DFT results

Task: estimate the PBEsol result for NbMoRu2 (P4/mmm) (-0.75% biaxial strain in the (100) plane).
Answer: cell volume per atom 14.8 Å^3/atom

Task: estimate the PBE result for cubic HfO2 (Fm-3m).
Answer: bulk elastic modulus 253 GPa
In the lab, HfO2 (PbCl2 type, Pnma) shows a bulk modulus of 340 GPa.

Q: What does SevenNet-0 (machine-learned potential) give for Na3Cl2Br (P-6m2) (+3% biaxial strain in the (0001) plane, other dimensions held)?
A: The strain energy per atom is 6.718 meV atom⁻¹ and the average in-plane normal stress (+ tensile, − compressive) is 1.365 GPa.

Task: estimate the PBEsol result for RuPtMn2 (F-43m) (on the lattice of FePtMn2) (remark: doubtful).
Answer: net magnetic moment μ 1.02 μ_B/atom

Task: estimate the PBEsol result for Sn7Si (P3m1).
Answer: formation energy 0.07 eV atom⁻¹

Q: What does SCAN give for rock-salt CdSe (remark: doubtful)?
A: The mean density of states in a window of roughly ±0.2 eV centred on E_F is 0.087 states/eV per atom.

Task: estimate the PBE result for TaNbS5 (I4mm).
Answer: cell volume per atom 34.5 Å^3/atom

Task: estimate the PET-OMAD-S (machine-learned potential) result for TiW2Ge3Si3 (Cm).
Answer: frequency of the lowest Γ-point optical mode (negative values denote imaginary frequencies) 116.9 1/cm

Q: What does r²SCAN give for calcite-type SrCO3 (+3% uniaxial strain along [1-100])?
A: The m_e* is 0.66 m0.

Task: estimate the GW (G0W0@PBE) result for layered hexagonal AlN (-2.4% uniaxial strain along [0001]).
Answer: computed E_gap 4.95 eV
In experiments on unstrained AlN (2H, P63mc), the band gap is 6.2 eV (direct).

Q: What does PET-MAD-S 1.6 (machine-learned potential) give for ZrTiPd2Sn2 (P-4m2) (at 2 GPa)?
A: The frequency of the lowest Γ-point optical mode (negative values denote imaginary frequencies) is 99.48 1/cm.

Task: estimate the PBE result for InGaTeSe (P2/m) (at 1 GPa).
Answer: cell volume per atom 25.9 Å^3/atom

Q: What does r²SCAN give for MoPtNiAl3 (Amm2) (+2.4% uniaxial strain along [100])?
A: The maximum distance from Mo to its first-shell neighbors is 2.942 Å and the strain averaged over the two transverse directions is -0.834 %.

Q: What does PET-OMat-S (machine-learned potential) give for MnFePt2 (I-4m2) (remark: not the ground state; without LO-TO splitting)?
A: The maximum zone-center phonon frequency (no LO-TO splitting) is 209 1/cm.

Q: What does HSE06@PBE give for ZrSnS2Se2 (P3m1) (+2% uniaxial strain along [1-100], other dimensions held)?
A: The computed minimum vertical band gap is 2.041 eV.

Task: estimate the PET-MAD-S 1.6 (machine-learned potential) result for In4Al2P5As (Pmm2) (remark: without LO-TO splitting).
Answer: maximum zone-center phonon frequency (no LO-TO splitting) 424 1/cm